Computed values

Cu at the Σ7 (321) symmetric tilt boundary with a [-111] tilt axis in fcc aluminum (solute concentration per unit boundary area: 0.84 nm⁻²) was studied in r²SCAN (remark: this method missed its lab check), where its most negative segregation energy among the sites, from the most stable site in bulk Al (negative = attractive) equals -0.45 eV.